Compound & System & Functional & Remark & Result \\
\hline
reaction Ir(MeCp)(chd)* → Ir(cyclo[CH2CHCHCHCHCH])(MeCp)* + H* on Ir(211) precovered with 7.7 O per nm² & 1.82 nm² cell, chd: 1,3-cyclohexadiene & harmonic transition-state theory on rev-vdW-DF2 & this method missed its lab check on clean surfaces' barriers; an adsorbate's ring lies on the surface, and has nearly left its metal; an adsorbed state may be short-lived; the barrier may be far too high, as the path may not begin at the reactant's lowest pose; may be too fast, as any rise to the separated fragments isn't counted & log10 k_fwd (s⁻¹) at 200 °C 1.4; log10 k_fwd (s⁻¹) at 300 °C 3.2; log10 k_fwd (s⁻¹) at 400 °C 4.5 \\
reaction Ru(Me-amd)2(CO)2* → Ru(Me-amd)2(CO)* + CO* on Ru(0001) precovered with 5.0 CH3 per nm² & 1.59 nm² cell, Me-amd: N,N'-dimethylacetamidinate & harmonic transition-state theory on rev-vdW-DF2 & this method missed its lab check on clean surfaces' barriers; may be too fast, as any rise to the separated fragments isn't counted & log10 k_fwd (s⁻¹) at 200 °C 7.3; log10 k_fwd (s⁻¹) at 300 °C 8.4; log10 k_fwd (s⁻¹) at 400 °C 9.3 \\
the reaction Rh(acac)(CO)2* → Rh(CO)2* + acac* on Rh(211) precovered with 7.9 O per nm² & 1.78 nm² cell, acac: acetylacetonate & harmonic transition-state theory on rev-vdW-DF2 & this method missed its lab check on clean surfaces' barriers; the surface itself rearranges; DFT didn't follow the whole path; may be too fast, as any rise to the separated fragments isn't counted & log10 k_fwd (s⁻¹) at 200 °C 5.3; log10 k_fwd (s⁻¹) at 300 °C 6.5; log10 k_fwd (s⁻¹) at 400 °C 7.4; log10 γ (reaction probability per gas-phase collision with the surface, no blocking by the layer, 300 °C) -0.1 \\